| formula | system | method | remark | reaction barrier referenced to the separately adsorbed reactants [eV] | reverse barrier height, E<sub>b</sub>,rev, from products at infinite separation on the surface [eV] |
|---|---|---|---|---|---|
| the reaction H2O* + Cl* → HCl* + OH* on Mo(110) precovered with 8.9 Cl per nm² | 1.12 nm² cell | RPBE//rev-vdW-DF2 | the layer rearranges into a higher form than its reference, and a lower one may exist | 0.84 | 1.11 |